First-principles data

| formula | space group | theory | atomic volume [Å3/atom] |
|---|---|---|---|
| InGa5BSb7 | R3m, No. 160 | DFT (LDA) | 27.1 |
| Zn2SiS4 | Fd-3m, No. 227 | DFT (r2SCAN) | 17.8 |
| iridium boride (Ir2B) | Pnnm, No. 58 | DFT (r2SCAN) | 12.4 |
| Sc9Hf2Zr intermetallic | Immm, No. 71 | HSEsol | 23.5 |